- Tl2Ga4O9 (space group P63/mcm): r2SCAN+rVV10 incompressibility 195 GPa
- MgZr3N (space group Pm-3m, #221), species: Al, start: crystal: DFT-r2SCAN first-stage gravimetric Al uptake capacity 8.6 %
- monoclinic ZrO2(11-1) covered by HoRh(100): r2SCAN+rVV10 shortest nearest-neighbour distance across the interface 2.29 angstrom, interfacial dipole 0.437 eV
- SiGe(110) contacted by Pb: DFT-r2SCAN specific interfacial energy 0.735 J m-2
- BaO2(001) on SrO2(001): r2SCAN+rVV10 with HSE06 band edges valence-band edge of BaO2 above that of SrO2 0.289 eV, conduction-band edge of BaO2 above that of SrO2 -0.559 eV
- NaBr(100) on rhombohedral GeTe(11-20): r2SCAN+rVV10 with HSE06 band edges valence-band edge of NaBr above that of GeTe -2.25 eV, conduction-band edge of NaBr above that of GeTe 2.38 eV
- high tridymite (SiO2): DFT-r2SCAN high-frequency dielectric constant ε_∞ (r2SCAN) 2.01; vs observed: SiO2 (amorphous): electronic permittivity 2.13
- SrS(100) covered by YH2(111): r2SCAN+rVV10 shortest nearest-neighbour distance across the interface 2.49 angstrom, interfacial dipole 0.743 eV
- GaS(0001) on SnS2(0001): r2SCAN+rVV10 with HSE06 band edges valence-band edge of GaS above that of SnS2 1.18 eV, conduction-band edge of GaS above that of SnS2 1.17 eV
- I4/mmm MoSi2(110) on Pmn21 Ag3PSe4(010): r2SCAN+rVV10 shortest nearest-neighbour distance across the interface 2.36 angstrom, interfacial dipole -0.757 eV
- Fm-3m Co2FeAl(100) on Pnma CaSnO3(010), fit 2: r2SCAN+rVV10 shortest nearest-neighbour distance across the interface 1.80 angstrom, interfacial dipole -0.361 eV
- WTeO6 (space group R-3): r2SCAN+rVV10 G 111 GPa, modulus of elasticity 234 GPa
- Re(0001)/In2O3(0001) (corundum type) stack: r2SCAN+rVV10 (remark: this method failed a lab check: a work of adhesion's change between two substrates) interface separation energy 1.87 J m-2, work of adhesion (capped at twice the metal surface energy) 1.87 J m-2, Young's contact angle 115 °
- Cmcm NiB(010) on P42/mnm ZnF2(110): r2SCAN+rVV10 with HSE06 band edges (remark: this method failed a lab check: a barrier's change between two metals on one substrate) Schottky barrier to the conduction band 1.14 eV, Schottky barrier to the valence band 5.01 eV
- hexagonal GaN(11-20) covered by CoAl(110): r2SCAN+rVV10 (remark: this method failed a lab check: work of separation) work of separation per unit area 2.06 J m-2
- β-In0.25Al0.75GaO3/β-Al1.25In0.5Ga0.25O3 grown on β-Al1.25In0.5Ga0.25O3(010): a dielectric-dependent hybrid + spin-orbit coupling (remark: this method failed a lab check: barrier for holes) valence-band edge of β-In0.25Al0.75GaO3 above that of β-Al1.25In0.5Ga0.25O3 0.191 eV
- tetragonal HfO2(101) covered by PtS2(0001): r2SCAN+rVV10 work of separation per unit area 0.704 J m-2, shortest nearest-neighbour distance across the interface 2.84 angstrom, interfacial dipole -0.552 eV
- rhombohedral Ga2O3(0001) covered by hexagonal MoS2(0001): r2SCAN+rVV10 work of separation per unit area 0.445 J m-2, shortest nearest-neighbour distance across the interface 2.68 angstrom, interfacial dipole -0.592 eV
- rhombohedral LaAlO3(0001) covered by Ti(0001), fit 3: r2SCAN+rVV10 (remark: this method failed a lab check: work of separation) work of separation per unit area 2.26 J m-2
- Cu2Cl(OH)3 (2L): r2SCAN+rVV10 separation energy per unit area 0.694 J m-2, interlayer shear stiffness 39.9 GPa/nm, interlayer gap between outermost atomic planes 1.49 angstrom
- CdF2(110) on Y6WO12(10-11), fit 2: r2SCAN+rVV10 with HSE06 band edges valence-band edge of CdF2 above that of Y6WO12 -3.06 eV, conduction-band edge of CdF2 above that of Y6WO12 -2.26 eV
- Pnma Co2Si(101) on F-43m AlSb(111)A, fit 3: r2SCAN+rVV10 with HSE06 band edges (remark: this method failed a lab check: a barrier's change between two metals on one substrate) Schottky barrier to the conduction band 1.07 eV, Schottky barrier to the valence band 0.480 eV
- AlInAs2(001) [zincblende (100)] covered by cubic ZnS(100): r2SCAN+rVV10 work of separation per unit area 0.661 J m-2, shortest nearest-neighbour distance across the interface 2.43 angstrom, interfacial dipole 0.318 eV
- InS(101) covered by GaS(0001): r2SCAN+rVV10 work of separation per unit area 0.336 J m-2, shortest nearest-neighbour distance across the interface 3.29 angstrom, interfacial dipole -0.285 eV